Calculated properties

Calculations on the ZnHgTe2 (11-20) surface in R3m, #160 (11.3 Å thick film) with HSE yield a computed smallest valence-to-conduction band gap at the same k-point of 1.478 eV.

With GGA-PBEsol, we obtain for the GeSiO4 (001) surface in P2_1, #4 (14.1 Å thick film) a VBM depth below vacuum of 8.06 eV.

With PBE0@PBE, we obtain for the zinc-blende SiGe (110) surface (H-terminated 9.9 Å slab) a computed band gap Eg of 2.44 eV. When Si0.5Ge0.5 (alloy, amorphous) is measured, the optical gap is 1.45 eV (film, hydrogenated a-Si,Ge:H, about 50 at.% Ge, glow discharge, Tauc plot).

With r²SCAN, we obtain for the C_N defect (site 2 of 4) in GeSi2N4 in P2_1/m, #11 (6.25% C substitution) a total spin moment per cell of 1 μB and a maximum atom-resolved spin moment of 0.388 μB.

With PET-MAD-S 1.6+D3(BJ) (machine-learned potential), we obtain for Na3AsSe4 in P-42_1c, #114 a bulk modulus K of 22 GPa.

With GGA-PBEsol, we obtain for the Sn_Ga defect in GaMo2C MAX phase (+1.2% biaxial strain in the (0001) plane (indexed on the ordered cell), 12.5% Sn doping) a unit-cell parameter a of 3.068 Å, a unit-cell edge length c of 13.05 Å, an average nearest-neighbor distance at the 12-coordinate dopant site of 2.943 Å and a ΔV/V (per-atom volumes) of 1.085 %.

With HSE06@PBE, we obtain for K3SbSe4 in R3c, #161 (remark: doubtful) a computed maximum gap around the Fermi energy of 2.316 eV.

Calculations on bcc Fe in Im-3m with AM05 yield an average DOS within approximately ±0.2 eV of the Fermi level of 0.933 states/eV per atom, an average electron speed at the Fermi level of 4.088 10⁵ m/s, a degree of spin polarisation around EF of 47.02 % and a maximum atom-resolved spin moment of 2.163 μB. In the lab, Fe (Im-3m) shows an ordered moment of 2.2 μB (for Fe, polarized neutron diffraction).

With r²SCAN, we obtain for a sheet of ZrNCl a VBM depth below vacuum of 6.70 eV.

With GGA-PBEsol, we obtain for a neutral Te vacancy (next to 3 Mg and 1 Zn) in MgZnTe2 in P3m1 (36-atom cell) a mean outward NN displacement Δr around the defect of -0.271 Å and a largest displacement of a host atom of 0.610 Å.

With MACE-MPA-0+D3(BJ) (machine-learned potential), we obtain for the As_Te defect in HgZnSTe in Pmm2, #25 (sublattice concentration 1/8) a substitution energy E_sub of 0.46 eV.

With LDA, we obtain for MoTe4Br in P-1 (remark: doubtful) a harmonic mean of the directional hole effective masses of 0.769 m0.